According to r2SCAN, CaK2Se2 [P-3m1, #164] (+1.6% biaxial strain in the (10-10) plane) has an elastic strain energy of 1.565 meV per atom and an average in-plane stress (σxx + σyy)/2 (tensile > 0) of 0.530 GPa. According to rVV10, C10H8N2 [P21/c] (+3% uniaxial strain along [001], other dimensions held) has an elastic strain energy of 0.373 meV per atom and a σ (uniaxial, tension positive) of 0.380 GPa. According to PBEsol, SrO2 [Pnma] (+1% biaxial strain in the (010) plane) has an elastic strain energy of 1.228 meV per atom and an average in-plane stress (σxx + σyy)/2 (tensile > 0) of 1.275 GPa. At the r2SCAN level, Cd2Zr3O8 [C2/m, #12] (+1% biaxial strain in the (010) plane) shows an elastic strain energy of 1.773 meV per atom and an average in-plane stress (σxx + σyy)/2 (tensile > 0) of 2.214 GPa. At the r2SCAN level, Sc4RhCo2Hg [R-3m, #166] (-2.4% biaxial strain in the (0001) plane) (remark: doubtful) shows an elastic strain energy of 12.17 meV per atom and an average in-plane stress (σxx + σyy)/2 (tensile > 0) of -4.741 GPa. According to SevenNet-l3i5 (machine-learned potential), α-NiMoO4 (+2.4% biaxial strain in the (100) plane, other dimensions held) has an elastic strain energy of 11.93 meV per atom and an average in-plane stress (σxx + σyy)/2 (tensile > 0) of 5.881 GPa. According to MACE-MPA-0 (machine-learned potential), CdMnS2 [Cm, #8] (+1% biaxial strain in the (100) plane, other dimensions held) has an elastic strain energy of 1.630 meV per atom and an average in-plane stress (σxx + σyy)/2 (tensile > 0) of 1.058 GPa. According to MACE-MPA-0 (machine-learned potential), W3CrB4 [Imm2] (+0.75% uniaxial strain along [100]) has an elastic strain energy of 0.739 meV per atom and a σ (uniaxial, tension positive) of 3.147 GPa. According to SevenNet-l3i5 (machine-learned potential), Zn7CuO8 [P4/mmm, #123] (+2% biaxial strain in the (110) plane) has an elastic strain energy of 6.362 meV per atom and an average in-plane stress (σxx + σyy)/2 (tensile > 0) of 5.055 GPa. According to PET-OMat-S (machine-learned potential), SrNiO3 [P63mc, #186] (-2.25% biaxial strain in the (11-20) plane, other dimensions held) has an elastic strain energy of 7.730 meV per atom and an average in-plane stress (σxx + σyy)/2 (tensile > 0) of -4.783 GPa. According to MACE-MPA-0 (machine-learned potential), wurtzite CdS (+1% biaxial strain in the (10-10) plane) has an elastic strain energy of 1.131 meV per atom and an average in-plane stress (σxx + σyy)/2 (tensile > 0) of 0.697 GPa. At the PBEsol level, In3GaPAs3 [P3m1] (-1.5% biaxial strain in the (0001) plane) shows an elastic strain energy of 4.964 meV per atom and an average in-plane stress (σxx + σyy)/2 (tensile > 0) of -2.027 GPa. According to PET-OMAD-S (machine-learned potential), A15 V3Si [Pm-3n] (+1.5% uniaxial strain along [111], other dimensions held) has an elastic strain energy of 2.553 meV per atom and a σ (uniaxial, tension positive) of 4.282 GPa. According to GFN1-xTB (tight binding), rhombohedral graphite (C) (+1.5% uniaxial strain along [11-20], other dimensions held) has an elastic strain energy of 6.799 meV per atom and a σ (uniaxial, tension positive) of 16.73 GPa. According to PBEsol, InGaAlSb3 [Cm, #8] (-3% uniaxial strain along [001]) has an elastic strain energy of 4.102 meV per atom and a σ (uniaxial, tension positive) of -1.381 GPa. According to PBEsol, Co9Cu5 [Amm2, #38] (+3.6% biaxial strain in the (001) plane, other dimensions held) (remark: doubtful) has an elastic strain energy of 37.78 meV per atom.